First-principles data

RhCo (Fd-3m) by RPBE → magnetization M 1.1 μB/atom
rhombohedral LiDySe₂ (R3̄m, #166) by PBEsol → magnetization M 1.2 μB/atom
monoclinic V₇SbO₁₂ (C2/m, #12) by PBE+U → magnetization M 0.7 μB/atom
orthorhombic HFeS₂ (Pnnm, #58) by TPSS → magnetization M 0.2 μB/atom